DFT results

Task: estimate the r²SCAN ΔSCF on r²SCAN+rVV10 geometries result for a surface Al atom (bonded to F and 3 O; 1.6 Å below the adsorbate-free surface's top heavy atom) beside intact adsorbed HBr on a-Al$_2$O$_3$ (7.2 F/nm²) (surface concentration Γ = 0.90 nm⁻²) (remark: its lab check passed, but had no case like this; one small patch, and a learned potential made the glass; the surface is metastable, as it has a lower form; its calibration, in a metal, may not carry over; a bond of the surface opens).
Answer: E$_B$(Al 2p3/2) (adsorbate-free surface E$_{vac}$ = 0, calibrated to one experimental line) 81.02 eV